| crystal | symmetry | theory | compression modulus [GPa] |
|---|---|---|---|
| Ni2Al2Ge | P-3m1 | PBEsol | 149 |
| Hf3N | R-3c | PET-MAD-S 1.6 (machine-learned potential) | 143 |